{"formula": "gas-phase DEA pathway from Si(SiH3)3 to the fragment anion SiH3⁻ and its neutral counterpart Si(SiH3)2", "xc": "PBE0-D3(BJ)//ωB97X-D3(BJ)", "remark": "not checked against measurements", "thermochemical threshold energy at 0 K [eV]": 1.50}
{"formula": "the gas-phase dissociative ionization e⁻ + Mo(C2H4)(CO)2 → Mo(C2H4)(CO) + CO⁺ + 2 e⁻", "xc": "ωB97M-V//ωB97X-D3(BJ)", "remark": "not checked against measurements; a ground state's spin is unsure", "thermochemical threshold energy at 0 K [eV]": 16.16}
{"formula": "electron-impact ion-pair formation from gas-phase VO2Cl giving VO2⁺ and Cl⁻", "xc": "CCSD(T)//ωB97X-D3(BJ)", "remark": "not checked against measurements; some of this molecule's thresholds have a large triples correction", "thermochemical threshold energy at 0 K [eV]": 9.30}
{"formula": "gas-phase dissociative ionization e⁻ + ZrCl4(NHMe2) → ZrCl4 + HNMe2⁺ + 2 e⁻", "xc": "B2GP-PLYP-D3(BJ)//ωB97X-D3(BJ)", "remark": "not checked against measurements", "thermochemical threshold energy at 0 K [eV]": 9.34}